Task: estimate the DFT-PBEsol result for hexagonal zinc(II) selenide (+1% uniaxial strain along [11-20]).
Answer: lowest q = 0 optical phonon frequency ν_opt (minus sign if imaginary) 54.82 1/cm

Task: estimate the DFT (r2SCAN) result for Sr3CaN2F2 (R-3m).
Answer: lowest q = 0 optical phonon frequency ν_opt (minus sign if imaginary) -77.71 1/cm, average high-frequency dielectric constant 4.207 and orientationally averaged refractive index in the long-wavelength limit 2.051

Task: estimate the DFT (r2SCAN) result for Ag2Cu3Zn (P4/mmm).
Answer: lowest q = 0 optical phonon frequency ν_opt (minus sign if imaginary) 77.26 1/cm

Q: What does optB88-vdW give for HfCo3Zn2 (P4/mmm) (on the lattice of VCo3Zn2)?
A: The density of states within about 0.2 eV of the Fermi energy is 0.477 states/eV per atom.

Task: estimate the DFT-PBEsol result for LaRhF₆ (R3̄) (on the lattice of YRhF6).
Answer: average nearest-neighbour interatomic distance 2.010 angstrom and mean bond length between the La site and its 6 nearest neighbours 2.321 angstrom

Task: estimate the DFT (r2SCAN) result for Ba₂Pd₂SiGe₅ (Amm2) (+3.6% shear strain between [010] and [100]).
Answer: lowest q = 0 optical phonon frequency ν_opt (minus sign if imaginary) 79.00 1/cm

Task: estimate the hybrid DFT (HSE06) result for L12 VRh₃ (+2.4% uniaxial strain along [001]).
Answer: calculated band gap 0.0 eV

Task: estimate the WC result for TiNbRu₆ (P4/mmm).
Answer: V/N 14 Å3/atom

Task: estimate the DFT-PBEsol result for RhSn₂ (I4/mcm) (remark: doubtful).
Answer: density of states within about 0.4 eV of the Fermi energy 0.402 states/eV per atom

Q: What does hybrid DFT (HSE06) give for Ga₂Al₂Te₃Se₃ (Cm) (on the lattice of Ga2Al2Te3S3)?
A: The calculated lowest direct bandgap is 1.732 eV.

Q: What does DFT-PBEsol give for ditungsten boride (W₂B) (I4/mcm) (-1.5% biaxial strain in the (110) plane)?
A: The lowest q = 0 optical phonon frequency ν_opt (minus sign if imaginary) is -67.35 1/cm.

Task: estimate the hybrid DFT (HSE06) result for Al₃SbSe₂ (Immm) (at 0.5 GPa).
Answer: density of states within about 0.2 eV of the Fermi energy 0.247 states/eV per atom